DFT results

| Formula | Symmetry | Functional | Result | expt. |
|---|---|---|---|---|
| In2 Se3 Th1 | P2₁/m | r2SCAN+rVV10 | ρ 6.09 g/cm3; E_compound − E_competing phases 120 meV per atom; energy of cohesion 4.41 eV atom⁻¹ | - |
| V2O5 | P-3m1 | r2SCAN+U | ρ 2.24 g/cm3; E_compound − E_competing phases 63 meV per atom | V2O5 (shcherbinaite, Pmmn): density = 3.36 g/cm³ (synthetic) |
| Gd1 Na1 O8 Pd6 | Pm3̄ | r²SCAN | ρ 8.21 g/cm3; E_compound − E_competing phases -33 meV per atom; energy of cohesion 4.52 eV atom⁻¹; Fermi-level density of states 0.14 per eV per atom | - |
| Zr3Ru5Si2 | P4/mbm | r²SCAN | ρ 8.79 g/cm3; E_compound − E_competing phases -20 meV per atom; energy of cohesion 6.59 eV atom⁻¹; Fermi-level density of states 0.19 per eV per atom | - |